| Crystal | Symmetry | Case | Method | Remark | Result |
|---|---|---|---|---|---|
| Al2AgCo | P4/mmm, #123 | - | DFT-PBE | without LO-TO splitting | highest zone-center phonon 340 cm⁻¹ |
| scheelite-type ThGeO4 | - | (001) slab, film thickness 14.3 Å | DFT (LDA) | doubtful: it includes the strain energy of another functional's geometry | surface energy 1.22 J/m² |
| Hg2STe | P3m1, #156 | (11-20) slab, film thickness 8.8 Å | DFT-PBEsol | - | calculated band gap 0.88 eV |
| Ge3N4 | I-43d, #220 | - | DFT-PBE | - | calculated band gap 1.60 eV |